First-principles data

We ran revPBE on monoclinic InGa5P3As3 (#8) (remark: doubtful: it includes the strain energy of another functional's geometry) and found that its mixing energy relative to In2PAs and Ga2PAs in the Cm structure is 10.07 meV/atom.